Calculated properties

At the DFT (r2SCAN) level, the point defect Br_Ge in zinc-blende GeSi shows a r_min(Br–Si), charge state q = 0 of 2.55 Å and a displacement of Br from the lattice site in charge state 0 of 0.61 Å.